Computed values

We ran r²SCAN on HgCd4O5 in C2/m, no. 12 and found that its mean phonon frequency ⟨ω⟩ for Hg atoms is 87 cm^-1, its mean phonon frequency ⟨ω⟩ for Cd atoms is 128 cm^-1 and its mean phonon frequency ⟨ω⟩ for O atoms is 303 cm^-1.
When LaTa3O9 in Pnma, no. 62 is calculated with r²SCAN, the mean phonon frequency ⟨ω⟩ for La atoms is 129 cm^-1, the mean phonon frequency ⟨ω⟩ for Ta atoms is 181 cm^-1 and the mean phonon frequency ⟨ω⟩ for O atoms is 452 cm^-1.
When InAlO2 in R-3m, no. 166 is calculated with r²SCAN, the mean phonon frequency ⟨ω⟩ for In atoms is 137 cm^-1, the mean phonon frequency ⟨ω⟩ for Al atoms is 408 cm^-1 and the mean phonon frequency ⟨ω⟩ for O atoms is 481 cm^-1.
We ran r²SCAN on GeSiS4 in I-4, no. 82 and found that its mean phonon frequency ⟨ω⟩ for Ge atoms is 206 cm^-1, its mean phonon frequency ⟨ω⟩ for Si atoms is 390 cm^-1 and its mean phonon frequency ⟨ω⟩ for S atoms is 257 cm^-1.
We ran r²SCAN on Mn3Pt in P-4m2, no. 115 and found that its mean phonon frequency ⟨ω⟩ for Mn atoms is 185 cm^-1 and its mean phonon frequency ⟨ω⟩ for Pt atoms is 105 cm^-1.
We ran r²SCAN on AgAuTeS3 in P21/m, no. 11 and found that its mean phonon frequency is 174 cm^-1, its θD (from mean phonon frequency) is 334 K, its width of the largest phonon bandgap is 22 cm^-1, its energy of zero-point lattice vibrations is 32.4 meV per atom and its cV(298 K) is 0.262 J/g·K.
We ran r²SCAN on YBi2O4I in P4/mmm, no. 123 and found that its mean phonon frequency ⟨ω⟩ for Y atoms is 171 cm^-1, its mean phonon frequency ⟨ω⟩ for Bi atoms is 111 cm^-1, its mean phonon frequency ⟨ω⟩ for O atoms is 380 cm^-1 and its mean phonon frequency ⟨ω⟩ for I atoms is 73 cm^-1.
We ran r²SCAN on strontium hexahydroxocuprate(II) (Sr2Cu(OH)6) in P21/c, no. 14 and found that its mean phonon frequency ⟨ω⟩ for Sr atoms is 131 cm^-1, its mean phonon frequency ⟨ω⟩ for Cu atoms is 204 cm^-1, its mean phonon frequency ⟨ω⟩ for O atoms is 364 cm^-1 and its mean phonon frequency ⟨ω⟩ for H atoms is 1682 cm^-1.
We ran r²SCAN+U on SrMnSbO6 in P312, no. 149 and found that its mean phonon frequency ⟨ω⟩ for Sr atoms is 113 cm^-1, its mean phonon frequency ⟨ω⟩ for Mn atoms is 288 cm^-1, its mean phonon frequency ⟨ω⟩ for Sb atoms is 186 cm^-1 and its mean phonon frequency ⟨ω⟩ for O atoms is 421 cm^-1.
We ran r²SCAN on MgAlF6 in Fm-3m and found that its mean phonon frequency ⟨ω⟩ for Mg atoms is 305 cm^-1, its mean phonon frequency ⟨ω⟩ for Al atoms is 371 cm^-1 and its mean phonon frequency ⟨ω⟩ for F atoms is 285 cm^-1.
When Zn3Mn9O16 in P-4m2, no. 115 is calculated with r²SCAN+U, the mean phonon frequency ⟨ω⟩ for Zn atoms is 181 cm^-1, the mean phonon frequency ⟨ω⟩ for Mn atoms is 271 cm^-1 and the mean phonon frequency ⟨ω⟩ for O atoms is 446 cm^-1.
When lithium aluminum chloride (LiAlCl4) in P21/c, no. 14 is calculated with r²SCAN, the mean phonon frequency ⟨ω⟩ for Li atoms is 216 cm^-1, the mean phonon frequency ⟨ω⟩ for Al atoms is 365 cm^-1 and the mean phonon frequency ⟨ω⟩ for Cl atoms is 165 cm^-1.
When Ga3AlP4 in P-43m, no. 215 is calculated with r²SCAN, the mean phonon frequency ⟨ω⟩ for Ga atoms is 179 cm^-1, the mean phonon frequency ⟨ω⟩ for Al atoms is 318 cm^-1 and the mean phonon frequency ⟨ω⟩ for P atoms is 317 cm^-1.
When Ni2GaSeS2 in P1, no. 1 is calculated with r²SCAN, the mean phonon frequency is 205 cm^-1, the θD (from mean phonon frequency) is 392 K, the width of the largest phonon bandgap is 51 cm^-1, the energy of zero-point lattice vibrations is 38.0 meV per atom and the cV(298 K) is 0.411 J/g·K.
When AgInGeSe4 in I-4, no. 82 is calculated with r²SCAN+rVV10, the mean phonon frequency ⟨ω⟩ for Ag atoms is 76 cm^-1, the mean phonon frequency ⟨ω⟩ for In atoms is 121 cm^-1, the mean phonon frequency ⟨ω⟩ for Ge atoms is 201 cm^-1 and the mean phonon frequency ⟨ω⟩ for Se atoms is 147 cm^-1.
When La2CoGeO6 in P21/c, no. 14 is calculated with r²SCAN+U, the mean phonon frequency ⟨ω⟩ for La atoms is 131 cm^-1, the mean phonon frequency ⟨ω⟩ for Co atoms is 219 cm^-1, the mean phonon frequency ⟨ω⟩ for Ge atoms is 281 cm^-1 and the mean phonon frequency ⟨ω⟩ for O atoms is 402 cm^-1.